r2SCAN + harmonic transition-state theory gives I diffusing interstitially in RuSi in Pm-3m (ground state I on a Si site with the Si atom pushed out, 1 bar each of HI and H2, dilute limit, no compound formation) (remark: not checked against measurements; the small cell strains the interstitial, raising its energy; the small cell strains the saddle, raising its energy; one saddle of the network is mostly a move of host atoms, with an assumed prefactor) a log10 permeability in atoms/(m·s) at 100 °C of -177.8, a log10 permeability in atoms/(m·s) at 400 °C of -91.1 and a log10 permeability in atoms/(m·s) at 800 °C of -50.8. RPBE + harmonic transition-state theory on rescaled r2SCAN geometries and vibrations predicts that O diffusing interstitially in ZrN in Fm-3m (O2 pressure of 1 bar, dilute limit assumed, compound phases excluded) (remark: not checked against measurements) has a log10 permeability in atoms/(m·s) at 100 °C of -9.4, a log10 permeability in atoms/(m·s) at 400 °C of 2.9 and a log10 permeability in atoms/(m·s) at 800 °C of 8.6. r2SCAN + harmonic transition-state theory gives S diffusing interstitially in WN in Pm-3m (ground state S on a N site with the N atom pushed out, 1 bar each of H2S and H2, dilute limit, no compound formation) (remark: not checked against measurements; the lowest interstitial has a host atom off its site, which may take a high barrier to reach; in the undisturbed crystal it would dissolve less, bind to vacancies more strongly and perhaps move faster; one saddle of the network is mostly a move of host atoms, with an assumed prefactor; a lower path may have been missed) a log10 permeability in atoms/(m·s) at 100 °C of -86.0, a log10 permeability in atoms/(m·s) at 400 °C of -38.9 and a log10 permeability in atoms/(m·s) at 800 °C of -17.0. RPBE + harmonic transition-state theory on rescaled r2SCAN geometries and vibrations gives P migration by the interstitial mechanism in NiSi in Pnma (at rest P takes a site of Si and pushes that atom out, in the fastest direction, along [010], under 1 bar of P2, as if the solution stayed dilute and no compound formed) (remark: not checked against measurements; the lowest interstitial has a host atom off its site, which may take a high barrier to reach; in the undisturbed crystal it would dissolve less, bind to vacancies much more strongly and perhaps move faster; one saddle of the network is mostly a move of host atoms, with an assumed prefactor; reaching this path from the most stable site may cost more) a log10 permeability in atoms/(m·s) at 100 °C of -28.4, a log10 permeability in atoms/(m·s) at 400 °C of -8.1 and a log10 permeability in atoms/(m·s) at 800 °C of 1.5. r2SCAN+rVV10 + harmonic transition-state theory on rescaled r2SCAN geometries and vibrations gives He migration by the interstitial mechanism in Ti5Si3 in P63/mcm (in the fastest direction, along [001], under 1 bar of He, as if the solution stayed dilute and no compound formed) (remark: not checked against measurements) a log10 permeability in atoms/(m·s) at 100 °C of -18.7, a log10 permeability in atoms/(m·s) at 400 °C of -2.7 and a log10 permeability in atoms/(m·s) at 800 °C of 4.8. PBEsol + harmonic transition-state theory on rescaled r2SCAN geometries and vibrations predicts that N diffusing interstitially in Mo3Si in Pm-3n (NH3/H2 atmosphere at 1 bar per gas, treated as a dilute solid solution with no compound precipitation) (remark: not checked against measurements) has a log10 permeability in atoms/(m·s) at 100 °C of -26.0, a log10 permeability in atoms/(m·s) at 400 °C of -3.7 and a log10 permeability in atoms/(m·s) at 800 °C of 6.8. RPBE + harmonic transition-state theory on rescaled r2SCAN geometries and vibrations gives N migration by the interstitial mechanism in Ta in Im-3m (under 1 bar each of NH3 and H2, as if the solution stayed dilute and no compound formed) (remark: the same calculation in r2SCAN missed its lab check on diffusivities; beyond the dilute limit, so only a formal value) a log10 permeability in atoms/(m·s) at 100 °C of 28.1, a log10 permeability in atoms/(m·s) at 400 °C of 26.2 and a log10 permeability in atoms/(m·s) at 800 °C of 25.5. r2SCAN+rVV10 + harmonic transition-state theory on rescaled r2SCAN geometries and vibrations predicts that C diffusing interstitially in TiN in Fm-3m (ground state C on a N site with the N atom pushed out, 1 bar each of CH4 and H2, dilute limit, no compound formation) (remark: not checked against measurements; a lower path may have been missed) has a log10 permeability in atoms/(m·s) at 100 °C of -86.5, a log10 permeability in atoms/(m·s) at 400 °C of -35.5 and a log10 permeability in atoms/(m·s) at 800 °C of -11.6. PBEsol + harmonic transition-state theory on rescaled r2SCAN geometries and vibrations predicts that F diffusing interstitially in Nb2N in P-31m (parallel to the (001) plane, where diffusion is fastest, p(F2) = 1 bar, dilute limit, compound formation neglected) (remark: not checked against measurements; one hop wasn't confirmed by a DFT saddle, so a barrier may be higher) has a log10 permeability in atoms/(m·s) at 400 °C of 15.8 and a log10 permeability in atoms/(m·s) at 800 °C of 16.5. RPBE + harmonic transition-state theory on rescaled r2SCAN geometries and vibrations predicts that H diffusing interstitially in TaSi2 in P6222 (over-barrier hopping only, along [001], where transport is fastest, 1 bar H2 atmosphere, treated as an ideal dilute solution without compound formation) (remark: not checked against measurements) has a log10 permeability in atoms/(m·s) at 100 °C of -2.0, a log10 permeability in atoms/(m·s) at 400 °C of 7.6 and a log10 permeability in atoms/(m·s) at 800 °C of 12.1. r2SCAN+rVV10 + harmonic transition-state theory on rescaled r2SCAN geometries and vibrations predicts that P migration by the interstitial mechanism in Ti in P63/mmc (in the fastest direction, within the (001) plane, under 1 bar of P2, as if the solution stayed dilute and no compound formed) (remark: not checked against measurements; reaching this path from the most stable site may cost more; beyond the dilute limit, so only a formal value) has a log10 permeability in atoms/(m·s) at 100 °C of 38.3, a log10 permeability in atoms/(m·s) at 400 °C of 29.4 and a log10 permeability in atoms/(m·s) at 800 °C of 25.3.